DFT results

Task: estimate the DD-PBE0 on HSE06 geometries result for Sr on Hf's site next to Ti on Hf's site in monoclinic HfO2 (space group P21/c) (charge -1, spin 1/2, about C1 symmetry, nucleus: Sr with 7 O at 2.27 to 2.55 Å, part of the defect, 4.45 Å from the atom with the most spin) (remark: this charge is never the stable one; the sign means little, as η is near 1).
Answer: quadrupole coupling eQVzz/h of ⁸⁷Sr 85.8 MHz